Computed values

The reaction BH3(g) + H* → BH2* + H2(g) (exchange with a surface group; the two bonds swap partners) at a surface Si atom on H-terminated Si(111) (surface supercell of 1.15 nm²) was studied in ωB97M-V//r2SCAN+rVV10 (remark: not checked against measurements), where its adsorption energy before reaction (negative if bound) equals -0.65 eV and its reaction energy (from the separated reactants to the separated products) equals 0.13 eV.